DFT results

(001)-oriented anatase-phase TiO₂ with HBr adsorbed on its previously bare surface at an areal density of 0.8 nm⁻², lateral cell area of 1.28 nm² by r²SCAN+rVV10 (remark: a rebuilt layer, which a real surface needn't reach; from a provisional projection; the starting surface has a lower form) => mean ICOHP of the intact Ti–O back bonds before modification, for surface Ti bonded to 1 Br of the added atoms -4.56 eV, final-state average ICOHP of the unbroken back bonds to O of surface Ti atoms having 1 added Br neighbours -5.51 eV